DFT results

Calculations on H2BAsO5 (P1) with r2SCAN+rVV10 yield a net spin moment of 0.0 μB per atom.
With PBE, we obtain for MoSi2N4 (P63/mmc) a net spin moment of 0.0 μB per atom.
Calculations on NaAuSeS (Cm) with HSE06 yield a net spin moment of 0.0 μB per atom.
With PBE, we obtain for TiAl3-type TaPd3 a net spin moment of 0.0 μB per atom.
With r2SCAN, we obtain for V2CrB2P2 (P63/mmc) a net spin moment of 0.0 μB per atom.
Calculations on ThFeP2 (P4/nmm) with r2SCAN yield a net spin moment of 0.0 μB per atom.
With r2SCAN, we obtain for PbMoF5 (Amm2) a net spin moment of 0.0 μB per atom.
Calculations on Co2Ni3Ga6 (P4/mmm) with r2SCAN yield a net spin moment of 0.0 μB per atom.
With r2SCAN, we obtain for Ba2Pd15Ag2 (R-3m) a net spin moment of 0.0 μB per atom.
With r2SCAN, we obtain for Li3Tl2 (R-3m) a net spin moment of 0.0 μB per atom.
With r2SCAN+rVV10, we obtain for CsHgInF6 (Pmmm) a net spin moment of 0.0 μB per atom.
Calculations on LiMnAuAl (F-43m) with r2SCAN yield a net spin moment of 1.0 μB per atom.